DFT results

NaNiF3 [Pm-3m] / SevenNet-0 (machine-learned potential) / incompressibility: 77 GPa